Calculated properties

| Formula | Space group | Case | Functional | Result |
|---|---|---|---|---|
| Li1 O2 Ta1 | P63/mmc, hexagonal | (0001) facet | r2SCAN | surface energy σ 1.14 J/m2 |
| Ag3 Bi1 Ni1 O6 | C2, monoclinic | - | r2SCAN+U | E_form -0.59 eV atom⁻¹ |
| KZnAlAs2 | P3m1 | (11-20) surface | r2SCAN+rVV10 | surface energy σ 0.61 J/m2 |
| Zn2Sb3As | P21/c | temperature: 300 | r2SCAN | highest principal lattice thermal conductivity (LTC) at room temperature from an r2SCAN phonon BTE calculation 7.39 W/mK; average LTC at room temperature excluding isotope scattering, from r2SCAN Boltzmann transport calculations 5.71 W/mK; four-phonon (4ph) share of scattering among the phonons responsible for heat transport at room temperature from the Peierls–Boltzmann equation in r2SCAN 10.0 %; r2SCAN BTE mean free path Λ_50 at 50% thermal conductivity accumulation at room temperature 125.8 nm; κ_L along a at room temperature (BTE, r2SCAN) 4.64 W/mK; lattice thermal conductivity along the b axis at room temperature (BTE, r2SCAN) 5.09 W/mK |
| C2 Hf1 Nb1 | R-3m, rhombohedral | - | r2SCAN | 1/α at 30.4 nm (TDDFT) 6.7 nm; 1/α at 58.4 nm (TDDFT) 6.7 nm; reflectance at a wavelength of 30.4 nm from time-dependent density functional theory 3.21 %; reflectance at a wavelength of 58.4 nm from time-dependent density functional theory 32.2 % |
| In3 O2 | I4/mmm, tetragonal | - | PBEsol | magnetic moment 0.00 μB per atom |
| Rb2Pd3Te4 | Fmmm | - | HSE06 | E_form -0.81 eV atom⁻¹ |
| Ir1 Os3 Ta2 Zn2 | Pn-3m, cubic | gap: HSE06 | r2SCAN, with independent particles | thickness for OD 3 at 193 nm 40 nm; film refractive index at 193 nm 1.52; k (film, λ = 193 nm) 2.70 |
| Cs2 Se1 Te2 | Cc, monoclinic | temperature: 300 | Boltzmann equation in PET-MAD, on a structure that the potential relaxed and DFT didn't | mean relative phonon linewidth at room temperature (BTE, machine-learning potential) 6.38 % |
| Al9 Ga1 Ni6 Tb2 | P6/mmm, hexagonal | - | PBEsol | density ρ 6.05 g/cm^3; DOS(E_F) 0.34 per eV per atom |
| As4 Pd4 Sm3 | Immm, orthorhombic | - | r2SCAN | average volume per atom 19.4 Å^3/atom |
| CaAu2 | Imma | - | PBEsol | magnetic moment 0.00 μB per atom |